Compound  Symmetry  Functional  Result
Cu₂GaBSe₄  I4̄, #82  r²SCAN  average Cu Bader charge 0.41 e; average Ga Bader charge 1.05 e; average B Bader charge 0.80 e; average Se Bader charge -0.67 e
V(PO4)(OH)  P-1  r²SCAN+U  average V Bader charge 2.33 e; average H Bader charge 0.63 e; average P Bader charge 3.90 e; average O Bader charge -1.37 e
Sc₂CoB₆  Pbam, #55  r²SCAN  average Sc Bader charge 1.65 e; average Co Bader charge 0.26 e; average B Bader charge -0.59 e
VRu₂Rh₅  Fmm2, #42  r²SCAN  average V Bader charge 1.26 e; average Ru Bader charge 0.04 e; average Rh Bader charge -0.27 e
Ca₂MgGe₂  P4/mbm, #127  r²SCAN  average Ca Bader charge 1.34 e; average Mg Bader charge 1.15 e; average Ge Bader charge -1.91 e
C₇H₃N₄I  P2₁, #4  r²SCAN+rVV10  average C Bader charge 0.32 e; average H Bader charge 0.12 e; average N Bader charge -0.72 e; average I Bader charge 0.31 e
Cs₄U₂V₂O₁₃  Pmmn, #59  r²SCAN  average Cs Bader charge 0.89 e; average U Bader charge 3.02 e; average V Bader charge 2.25 e; average O Bader charge -1.09 e
Ca₂Pt₄Ga₃Bi  P4̄m2, #115  r²SCAN  average Ca Bader charge 1.47 e; average Pt Bader charge -1.15 e; average Ga Bader charge 0.46 e; average Bi Bader charge 0.27 e
YVSn  P4/nmm, #129  r²SCAN  average Y Bader charge 1.54 e; average V Bader charge 0.43 e; average Sn Bader charge -1.97 e
WRhPdPt  P4mm  r²SCAN  average W Bader charge 0.97 e; average Rh Bader charge -0.37 e; average Pd Bader charge -0.07 e; average Pt Bader charge -0.53 e
RaMgSi  P4/nmm, #129  r²SCAN  average Ra Bader charge 1.15 e; average Mg Bader charge 1.48 e; average Si Bader charge -2.63 e
HfSnF₆  P2/c, #13  r²SCAN+rVV10  average Hf Bader charge 2.94 e; average Sn Bader charge 1.69 e; average F Bader charge -0.77 e
La₁₂Ni₆O₂₅  C222, #21  r²SCAN+U  average La Bader charge 2.10 e; average Ni Bader charge 1.33 e; average O Bader charge -1.33 e
HfNb₂Al₄  I4/mmm, #139  r²SCAN  average Hf Bader charge 1.31 e; average Nb Bader charge 0.07 e; average Al Bader charge -0.36 e
Ca₃Pt₂Au  P4/mmm, #123  r²SCAN  average Ca Bader charge 1.38 e; average Pt Bader charge -1.47 e; average Au Bader charge -1.18 e
Y₂RhSn₂  C2/m, #12  r²SCAN  average Y Bader charge 1.64 e; average Rh Bader charge -1.50 e; average Sn Bader charge -0.89 e